Simulation summary

CoBrCl [Pmn21]; r²SCAN; largest atomic moment 2.55 μB; magnetisation 0.00 T; lead of parallel spins over the best other order -51 meV per magnetic atom
NaVWCl6 [#163]; r²SCAN+U+rVV10; largest atomic moment 2.41 μB; magnetisation 0.00 T